First-principles data

compound	symmetry	system	theory	remark	result
Hf2SnO6	P21/c	-	r²SCAN+rVV10	-	formation energy -3.19 eV per atom
K6Os3Nb3O12(BO3)4	C2/m	-	r2SCAN meta-GGA	-	largest atomic moment 1.19 μB; magnetisation 0.00 T; lead of parallel spins over the best other order -151 meV per magnetic atom
CrFeGe	P4/nmm	-	r2SCAN meta-GGA	-	formation energy -0.07 eV per atom
Co2Zn3Sb4	P21	-	r²SCAN+rVV10	-	largest atomic moment 0.95 μB; magnetisation 0.00 T; size of the spin polarisation at Fermi level 0.00 %
Fe2GaVO6	R3	start: HSE06	spin-polarised G0W0@HSE06	-	margin from the conduction edge up to the lowest empty d level by G0W0 from HSE06 0.00 eV
BiSnCl5	P21/c	-	r²SCAN+rVV10	-	formation energy -1.23 eV per atom
Ga2SiTe5	C2/m	-	r²SCAN+rVV10	-	formation energy -0.21 eV per atom
Zn2GaMoO5	P3m1	-	G0W0@HSE06	-	least direct gap within one spin by G0W0 from HSE06 2.29 eV; splitting of the conduction edge between the spins by G0W0 from HSE06 0.00 eV; band gap by G0W0 from HSE06 2.13 eV; splitting of the valence edge between the spins by G0W0 from HSE06 0.00 eV
Sc5C3As	Pnnm	-	r2SCAN meta-GGA	-	density 4.01 g/cm³; energy above competing phases 28 meV/atom; cohesive energy 5.93 eV/atom; states at Fermi level 0.14 per eV per atom
Cr4InGaC2	P-6m2	-	r2SCAN meta-GGA	-	density 6.82 g/cm³; energy above competing phases 4 meV/atom; cohesive energy 4.35 eV/atom; states at Fermi level 0.43 per eV per atom
SrHg2As2	P-3m1	-	r²SCAN+rVV10	-	calculated band gap 0.00 eV
Ta2NbO8	P2	-	r2SCAN meta-GGA	-	mean voltage with Li down to 0.05 V 0.99 V; capacity for Li down to 0.05 V 736 mAh/g; change of volume with Li down to 0.05 V 68 %
ZrCo4In	F-43m	double counting: fixed, bands: pbesol, kelvin: 600	PBEsol+DMFT at 600 K with a fixed double counting	-	magnetic ions' share of the states at the poorer edge of the gap by DMFT, taken as 0 if there is no gap or a wide band sets it 0.00 %
Ba2BiCoO6	I4/mmm	-	HSE06 hybrid DFT	-	calculated band gap 1.31 eV
W2MnCoB2	Pmc21	-	r2SCAN meta-GGA	-	volume 10.4 Å³ per atom
(031)-oriented LiTa3Ir3AlSn2 surface	Imm2	-	r2SCAN meta-GGA	may be polar	surface energy 2.05 J/m²